Computed values

Compound & Symmetry & Functional & Relative energy ΔE of the lowest-energy competitor found (crystal = 0, energies and relaxed geometries from the same ML force field) [meV/atom] \\
\hline
ordered K0.5Li0.5N3 & I222, #23 & the learned potential PET-MAD & -56 \\